Computed values

With DFT (PBEsol), we obtain for the (010) surface of Au2Al [Cmc21] (17.7 Å film) an average DOS within approximately ±0.2 eV of the Fermi level of 0.289 states/eV per atom. With SG4, we obtain for the (010) surface of Sr2ZrSnO6 [P21/c] (8.7 Å film) (remark: doubtful: it includes the strain energy of another functional's geometry) a specific surface energy of 1.3 J m⁻². Calculations on the (110) surface of MoCoGa [I4mm] (13.7 Å film) with hybrid DFT (HSE06) (remark: doubtful) yield a work function of 4.4 eV. With PBEsol+DMFT, we obtain for a neutral Fe vacancy (site 1 of 6) in MnFe14Zn [Cmmm] (32-atom cell) a largest local d moment surviving at long times in the paramagnet of 3.026 Bohr magnetons and a maximum instantaneous local moment of a d shell of 3.338 Bohr magnetons. Calculations on a chromium substitutional on germanium (Cr_{Ge}) in scheelite-type HfGeO₄ (1 in 4) with DFT (PBEsol) yield a total magnetization of the cell of 2 Bohr magnetons and a maximum site-projected spin moment of 1.564 Bohr magnetons. Calculations on Ag₇Al₃ [P1] with DFT (r2SCAN) yield an average DOS within approximately ±0.4 eV of the Fermi level of 0.249 states/eV per atom. Calculations on a FeCr₂Se₄(010) slab [C2/m] (9.0 Å film) with HSE12 (remark: doubtful: it includes the strain energy of another functional's geometry) yield a specific surface energy of 0.8 J m⁻². With HISS, we obtain for the (110) surface of AgAsO3 [C2/m] (4.1 Å film) a calculated Eg of 3.9 eV. Calculations on Co₄P₄Te₃Se [Pc] with DFT (r2SCAN) yield a compression modulus of 123 GPa. With DFT (r2SCAN), we obtain for LuInSe2 [Cm] a volume per atom of 28 Å³/atom. With DFT (PBEsol), we obtain for neutral antisite indium on the yttrium sublattice (In_{Y}) in LaY₂ScIn₄ [R3̄m] (32-atom cell) an average DOS within approximately ±0.4 eV of the Fermi level of 0.713 states/eV per atom. Calculations on TiMo₈ [I4/mmm] with rev-vdW-DF2 yield a calculated Eg of 0.0 eV. With r²SCAN+D3(BJ)-ATM, we obtain for a nitrogen substitutional on arsenic (N_{As}) in ordered InAs₀.₅Sb₀.₅ [P4/nmm] (1 in 8) an average DOS within approximately ±0.4 eV of the Fermi level of 0.328 states/eV per atom. Calculations on a neutral Zr vacancy (next to 3 Pd, 12 Zn and 1 Zr) in Zr3PdZn8 [Cm] (36-atom cell, from the pure elements) with hybrid DFT (HSE06) (remark: doubtful: it includes the strain energy of another functional's geometry) yield a defect formation enthalpy ΔHf of 2.4 eV. Measurements on bulk PbSe (rocksalt, Fm-3m) find a smallest direct gap of 0.29 eV (300 K). Calculations on the (10-10) surface of PbSe [P63/mmc] (14.6 Å film) with r²SCAN+rVV10 yield a calculated smallest valence-to-conduction band gap at the same k-point of 0.457 eV. With PET-OMAD-S (machine-learned potential), we obtain for BaGeTe₃ [P1̄] a volume per atom of 36 Å³/atom. With mBEEF, we obtain for a thin (110)-oriented layer of Sr₂Ir (about 8 Å thick, with Pt for the outermost Ir) a calculated Eg of 0.0 eV. Calculations on a CoPt₂Ni(101̄0) slab [R3̄m] (7.7 Å film) with DFT (r2SCAN) yield a net spin moment of 0.9 μB/atom. Calculations on the (110) surface of HfNbMn2 [Fm-3m] (4.3 Å film) with mBEEF yield a calculated Eg of 0.0 eV. Calculations on AuCuSn₂ [P1] with vdW-DF2 yield an average DOS within approximately ±0.4 eV of the Fermi level of 0.369 states/eV per atom. With DFT (r2SCAN), we obtain for a neutral nitrogen-site vacancy (V_{N}) (site 2 of 7) in In₈N₇As [Pm] (32-atom cell, from the pure elements) a defect formation enthalpy ΔHf of 1.9 eV. With HISS, we obtain for a tin substitutional on titanium (Sn_{Ti}) in a sheet of HfZrTi₂S₈ (1 in 6) a conduction band minimum below the vacuum level of 5.5 eV. Calculations on InSb₃Se₆ [P2₁/m] with DFT (r2SCAN) yield a calculated smallest valence-to-conduction band gap at the same k-point of 0.653 eV. With hybrid DFT (HSE06), we obtain for the (001) surface of LaZnGa3 [P21/m] (5.7 Å film) a calculated Eg of 0.0 eV.